First-principles data

Ca$_{16}$Pt$_7$ (Fm-3m) was studied in DFT-r2SCAN, where its magnetic moment equals 0.00 μ_B/atom.
RbCu$_2$Br$_3$ (Pnma) was studied in r2SCAN+rVV10, where its compression modulus equals 20 GPa.
Within DFT-r2SCAN, RbHf$_9$N$_{10}$ (P-3m1) is found to have a signed distance to the hull of all other phases (positive above) of 31 meV per atom.
A neutral N vacancy in HfNbN2 (R-3m) (N-rich) was studied in DFT-PBEsol, where its defect formation enthalpy ΔH$_f$ equals 2.74 eV.
Within DFT-r2SCAN, the (100) surface of Nb5WOs2 (P-4m2) is found to have a surface energy of 2.91 J/m².
Within DFT-r2SCAN, Cs$_5$Ac$_5$Ta$_6$Nb$_4$O$_{35}$ (P4) is found to have a volume of 16.1 Å3/atom.
Within DFT-r2SCAN, the (301) RePt$_8$ surface (I4/mmm) is found to have a surface energy of 1.77 J/m².
Cr3Si-type V$_3$Ni was studied in DFT-r2SCAN, where its shear modulus G equals 105 GPa and its modulus of elasticity in tension equals 269 GPa.
Ba5Ru6O24 (P-1) was studied in a learned potential, on slabs that it relaxed and DFT didn't, where its ⟨γ⟩_Wulff (MLIP-relaxed slabs, not DFT-relaxed) equals 0.31 J/m², its percentage area of the dominant form in the equilibrium habit, from slabs optimised with a machine-learned interatomic potential and not DFT equals 40 %, its Wulff shape flatness (MLIP-relaxed slabs, no DFT relaxation) equals 1.44, its Wulff shape elongation (MLIP-relaxed slabs, no DFT relaxation) equals 1.3 and its Wulff particle sphericity Ψ (surface slabs relaxed by a machine-learning force field, not DFT) equals 0.84.
Within r2SCAN+D4, AlTiTe$_3$Cl (P2/m) is found to have a compression modulus of 18 GPa.
BaLa$_2$Ac$_2$Au$_4$ (Immm) was studied in DFT-r2SCAN, where its density equals 9.29 g/cc, its cohesive energy per atom equals 4.17 eV/atom and its DOS at the Fermi level equals 0.834 per eV per atom.
InNb$_3$O$_8$ (P-1) was studied in DFT-HSE06, where its calculated min. direct gap equals 2.24 eV and its calculated electronic band gap E$_g$ with SOC included equals 1.74 eV.